Calculated properties

We ran DFT-PBEsol on Ga2Te2Se in Cc and found that its ΔHf is -0.37 eV/atom.
We ran WC on the (100) Ge1 K2 Mg1 S4 surface in No. 5 (3.5-Å-thick slab) (remark: doubtful: it includes the strain energy of another functional's geometry) and found that its surface energy σ is 0.35 J/m2.
When the (112̄0) K1 O2 Y1 surface in No. 194 (8.6-Å-thick slab) is calculated with TM, the ionization potential (IP) is 3.04 eV.
When ordered K₀.₇₅Rb₀.₂₅LiTe in No. 107 is calculated with optB88-vdW (remark: doubtful: it includes the strain energy of another functional's geometry), the ΔHf is -1.16 eV/atom.
When the (112̄0) C1 Ge6 Si1 surface in No. 160 (7.6-Å-thick slab) is calculated with DFT-PBEsol, the ionization potential (IP) is 4.68 eV.
We ran DFT (r2SCAN) on Ga substituting for Zn in ZnBF5 in C2/c (1 in 4) and found that its total spin magnetic moment of the cell is 1 μB and its maximum local spin moment is 0.292 μB.
We ran DFT (r2SCAN) on the (112̄0) Cu1 Rh3 surface in No. 187 (8.0-Å-thick slab) and found that its surface energy σ is 2.32 J/m2.
We ran DFT (r2SCAN) on a lead-for-zirconium substitution in Al4 C5 Zr2 in No. 166 (1/6 substitution) and found that its substitutional energy is 7.24 eV.
When the (100) surface of Pd2InSb in P21/c (7.9 Å film) is calculated with SevenNet-l3i5 (machine-learned potential), the surface energy σ is 0.91 J/m2.
When the (100) Ba1 La1 Ni1 O6 Ru1 surface in No. 82 (11.1-Å-thick slab) is calculated with r2SCAN+rVV10, the electron affinity is 4.67 eV.
We ran DFT-PBEsol on a (110) film of Au1 Bi1 (~10 Å thick, outermost Au replaced by Pd) and found that its electron work function is 4.33 eV.
When the (110) Heusler NbCo₂Al surface (8.3-Å-thick slab) is calculated with HSE12s (remark: doubtful: it includes the strain energy of another functional's geometry), the surface energy σ is 2.60 J/m2.
When the (001) A15 Fe surface (5.0-Å-thick slab) is calculated with DFT-PBEsol, the magnetic moment per atom is 2.47 μB per atom.
We ran GAM on a (010) film of As1 Ni3 S1 (approximately 13 Å thick, indexed in the ordered unit cell, with O on the outermost S sites) and found that its D(E) averaged from about 0.2 eV below to about 0.2 eV above EF is 0.868 states/eV per atom.
When Au1 In1 S1 Se1 in No. 8 is calculated with hybrid DFT (HSE06) (remark: doubtful: this method may have relaxed the cell to another structure than the given one), the D(E) averaged from about 0.4 eV below to about 0.4 eV above EF is 0.142 states/eV per atom.
When Ca4Mg5Sc in P4/mmm is calculated with MACE-MPA-0 (machine-learned potential), the wavenumber of the lowest-lying optical phonon at the Brillouin zone centre (negative if imaginary) is 60.19 cm⁻¹.
When the (001) Ge2 La1 Li1 surface in No. 62 (21.5-Å-thick slab) is calculated with r2SCAN+SOC (remark: doubtful: it includes the strain energy of another functional's geometry), the surface energy σ is 1.05 J/m2.
When Bi1 Mo1 Ti4 in No. 12 is calculated with DFT (r2SCAN), the a-axis lattice constant is 10.21 Å, the b-axis length is 3.462 Å, the length of lattice vector c is 6.360 Å, the crystallographic density Dx is 7.741 g/cc, the average nearest-neighbor distance is 2.777 Å and the conventional-cell β is 108.7 °.
We ran PET-OMat-S (machine-learned potential) on Ag1 Hf1 Ta1 in No. 129 (remark: without LO-TO splitting) and found that its highest optical phonon frequency at Γ is 166 cm⁻¹.
When a neutral vacant niobium site (site 3 of 3) in C1 Hf5 N7 Nb3 in No. 6 (32-atom simulation cell) is calculated with r2SCAN+SOC, the D(E) averaged from about 0.4 eV below to about 0.4 eV above EF is 0.276 states/eV per atom.
When a sheet of ordered HfS₀.₅Se₁.₅ in No. 11 (1 monolayer) is calculated with rVV10, the electron affinity is 5.06 eV.
When the (112̄0) Cu2 Ge2 Mg2 Y1 surface in No. 166 (4.2-Å-thick slab) is calculated with hybrid DFT (HSE06) (remark: doubtful: it includes the strain energy of another functional's geometry), the surface energy σ is 0.95 J/m2.
When SrCa2Zn2 in I4/mmm is calculated with TM, the D(E) averaged from about 0.2 eV below to about 0.2 eV above EF is 0.959 states/eV per atom.
When a sheet of Ac1 F1 I2 is calculated with HISS, the electron affinity is 2.95 eV.